[r2SCAN meta-GGA] Rb2NaRhH6 in P-3m1: Na quadrupolar coupling constant C_Q (absolute value) = 8.84 MHz, frequency of the uppermost Na NQR line = 4.42 MHz, principal EFG component V_zz at the Rh site = 2.51 ×10²¹ V/m², EFG asymmetry parameter η at the Rh site = 0.00, principal EFG component V_zz at the H site = 0.97 ×10²¹ V/m², EFG asymmetry parameter η at the H site = 0.14